Simulation summary

rutile TiO2 with 1 Sc for Ti and 1 F for O in 8 formula units, lowest arrangement found, stress-free, space group Imm2, the ideal rutile cell's axes a ≤ b, single domain at 0 K and fixed strain; r2SCAN+rVV10 with PBEsol's Born charges and ε∞ (remark: this method missed its lab check; undoped rutile TiO2 comes out much too soft); smallest principal static dielectric constant ε$_{s}$,min: 73.2; second-largest principal static dielectric constant: 89.9; largest principal static dielectric constant: 138
rutile TiO2, (111) film strained 50% of the way to the lattice of RuO2, space group C2/m, the ideal rutile cell's axes a ≤ b, single domain at 0 K and fixed strain; PBEsol (remark: the same calculation in r2SCAN+rVV10 missed its lab check; undoped rutile TiO2 comes out much too soft); smallest principal static dielectric constant ε$_{s}$,min: 136; second-largest principal static dielectric constant: 211; largest principal static dielectric constant: 550
Y/Ta co-substituted anatase TiO$_{2}$ with 1 Y and 1 Ta on the Ti sublattice per 8 f.u., most stable configuration found, cell and ions fully relaxed, P1 symmetry, ideal anatase axes (a ≤ b), single-domain response at fixed strain, T = 0 K; LDA (remark: the same calculation in r2SCAN+rVV10 missed its lab check; the cell is polar, so this may be a frozen ferroelectric's response); smallest principal static dielectric constant ε$_{s}$,min: 21.7; second-largest principal static dielectric constant: 49.2; largest principal static dielectric constant: 155
perovskite-type SrHfO$_{3}$ in which yttrium replaces 1 of the hafnium atoms and fluorine replaces 1 of the oxygen atoms in 8 formula units, minimum-energy configuration among those sampled, fully optimized, P1 symmetry, a ≤ b ≤ c in pseudocubic notation, monodomain, clamped-cell response at 0 K; r2SCAN+rVV10 with PBEsol's Born charges and ε∞ (remark: this method missed its lab check); smallest principal static dielectric constant ε$_{s}$,min: 23.9; second-largest principal static dielectric constant: 25.7; largest principal static dielectric constant: 30.4
anatase TiO$_{2}$:La,V (1 La and 1 V at Ti sites, 8-formula-unit cell), minimum-energy arrangement among those tried, cell and ions relaxed to zero stress, Cm, a ≤ b along the undistorted anatase axes, single-domain state, fixed cell, 0 K; LDA (remark: the same calculation in r2SCAN+rVV10 missed its lab check; functionals disagree over twofold along one direction; functionals give different space groups; the cell is polar, so this may be a frozen ferroelectric's response); smallest principal static dielectric constant ε$_{s}$,min: 21.4; second-largest principal static dielectric constant: 43.3; largest principal static dielectric constant: 66.4
rutile TiO2 with 2 Al for Ti and 1 O vacancy in 16 formula units, lowest arrangement found, (101) film at -2% biaxial strain, space group P1, the ideal rutile cell's axes, single domain at 0 K and fixed strain; LDA (remark: the same calculation in r2SCAN+rVV10 missed its lab check; the rutile cell can't hold a distortion that may lower it; functionals disagree over twofold along one direction; for one orientation of the dopants; the cell is polar, so this may be a frozen ferroelectric's response; undoped rutile TiO2 comes out much too soft); smallest principal static dielectric constant ε$_{s}$,min: 55.9; second-largest principal static dielectric constant: 72.6; largest principal static dielectric constant: 232
LaLuO$_{3}$ perovskite, (001) thin film, -1% in-plane biaxial strain, P21/m, pseudocubic setting with a ≤ b, single domain, clamped cell, 0 K; PBEsol (remark: not checked against measurements); smallest principal static dielectric constant ε$_{s}$,min: 25.3; second-largest principal static dielectric constant: 30.8; largest principal static dielectric constant: 35.1
anatase-phase TiO$_{2}$ in which zirconium replaces 5 of the titanium atoms in 8 formula units, one SQS supercell relaxed to zero stress, P2 symmetry, parent anatase axes, a ≤ b, clamped single-domain response at 0 K; PBEsol (remark: the same calculation in r2SCAN+rVV10 missed its lab check); smallest principal static dielectric constant ε$_{s}$,min: 19.0; second-largest principal static dielectric constant: 27.9; largest principal static dielectric constant: 29.1